Simulation summary

* KSrSb [P63/mmc]: DFT (PBEsol) elastic Debye temperature 212.4 K
* MgAl2SiO6 [R-3]: r2SCAN+D3(BJ) formation energy -3.07 eV per atom
* V5Al [Cmmm], at a pressure of 5 GPa: rMS-RPBEl volume 13.4 Å³ per atom
* ordered Ga0.8Al0.2As0.4P0.6 [Imm2]: hybrid DFT (HSE06) mean electron effective mass 0.33 electron masses
* ordered In0.5Al0.5P0.75Sb0.25 [R3m], under biaxial strain of +2% in the (11-20) plane: PET-OMat-S (machine-learned potential) volume 26.5 Å³ per atom
* Ti2W [C2/m]: DFT (PBEsol) (remark: without LO-TO splitting) highest zone-center phonon frequency 254 cm⁻¹
* SrPdH4 [Immm], +4.5% shear deformation between [001] and [100]: PET-OMAD-S (machine-learned potential) energy relative to the unstrained cell 0.568 meV/atom, shear stress 0.337 GPa
* Ga2AlP3 [I-4m2], under biaxial strain of +0.75% in the (001) plane: DFT (PBEsol) energy relative to the unstrained cell 0.879 meV/atom, mean in-plane stress, positive in tension 0.997 GPa
* Si2SeS3 [C2]: PET-OMAD-S+D3(BJ) (machine-learned potential) mean lattice thermal conductivity at 300 K 6.761 W/(m K), mean lattice thermal conductivity at 300 K with a single isotope of each element 6.921 W/(m K)
* PdNi [R-3m]: hybrid DFT (HSE06) volume 13.4 Å³ per atom
* ordered Sn0.25Si0.75 [Pmmn], under biaxial strain of -0.75% in the (010) plane: evGW0@r2SCAN theoretical smallest direct gap 0.969 eV
* K2AuF [R-3m]: r2SCAN-L volume 26.3 Å³ per atom